DFT results

We ran r2SCAN+rVV10 on the reaction Si2H6(g) → SiH3* + SiH3* (dissociative adsorption; SiH3 goes to the Ga atom and SiH3 to the As atom) at a threefold atom at the trench's edge and the dimer atom that it bears (bare Ga and bare As) on clean β2(2×4)-reconstructed GaAs(001) (2.55 nm² supercell) and found that its length of the new Si-Ga bond in the product is 2.39 Å and its length of the new Si-As bond in the product is 2.35 Å.